Task: estimate the HSE06 result for InW$_3$ (Pm$\bar{3}$n).
Answer: calculated VBM–CBM gap 0.00 eV

Q: What does PBEsol give for B$_2$Ba$_3$O$_6$P$_2$Sr$_3$ (P$\bar{6}$m2)?
A: The bulk modulus B is 54 GPa.

Q: What does SevenNet-0 (machine-learned potential) give for CrGeSr (P4/nmm) (remark: not the ground state; without LO-TO splitting)?
A: The top zone-centre optical mode is 222 cm^-1.

Task: estimate the LDA result for Ag$_3$Au$_3$Hf$_2$Zn$_3$Zr (Imm2).
Answer: density of states within about 0.4 eV of the Fermi energy 0.397 states/eV per atom

Task: estimate the PBEsol result for Au$_2$PdZn$_2$ (R$\bar{3}$m) (pressurized to 4.5 GPa).
Answer: density of states within about 0.2 eV of the Fermi energy 0.219 states/eV per atom

Task: estimate the HSE06 result for Ag$_2$S$_5$Sb$_2$Se (Cm).
Answer: calculated VBM–CBM gap 0.00 eV

Task: estimate the PBEsol result for HgMgS$_3$Zn (Cm).
Answer: volume per atom 22.3 Å^3/atom

Q: What does GFN1-xTB (tight binding) give for B$_2$NP (R3m)?
A: The isotropic shear modulus μ (Hill approximation) is 171.7 GPa, the VRH Young's modulus is 408.8 GPa, the elastic stiffness c11 is 425.5 GPa, the elastic stiffness c12 is 95.24 GPa and the elastic stiffness c13 is 94.10 GPa.

Task: estimate the r²SCAN result for GeScSe$_3$ (Cmc2$_1$).
Answer: density of states within about 0.2 eV of the Fermi energy 0.232 states/eV per atom

Q: What does r2SCAN+rVV10 give for Hf$_2$PtS$_8$Sn (P3m1)?
A: The lowest ω$_{opt}$(Γ) (< 0 if imaginary) is 17.07 cm^-1.

Task: estimate the HSE06 result for Sc2PdCuAl4 (Amm2).
Answer: density of states within about 0.2 eV of the Fermi energy 0.232 states/eV per atom

Task: estimate the r2SCAN+SOC result for CsRbPdCl4 (Pmmm) (remark: doubtful).
Answer: CBM effective mass 1.47 m₀

Task: estimate the LDA result for IrMgSc$_2$ (P4/mmm) (remark: doubtful).
Answer: mean Fermi speed 3.734 10⁵ m/s

Task: estimate the LDA result for CSn$_7$ (P$\bar{4}$3m).
Answer: density of states within about 0.4 eV of the Fermi energy 0.357 states/eV per atom and ΔE$_{mix}$ vs. Fd$\bar{3}$m C and Fd$\bar{3}$m Sn 406.5 meV per atom

Task: estimate the r²SCAN result for AlAu$_2$Cu$_2$InTi$_2$ (P$\bar{4}$m2).
Answer: crystal density 9.962 g/cm³, mean NN distance 2.699 Å, lattice parameter along the a axis 4.449 Å, length of lattice vector c 6.389 Å and ⟨d$_{NN}$⟩ (Au site, 13-fold coordination) 2.882 Å

Q: What does r2SCAN+rVV10+SOC give for As$_4$B$_4$GaSb (I$\bar{4}$)?
A: The calculated VBM–CBM gap is 1.08 eV.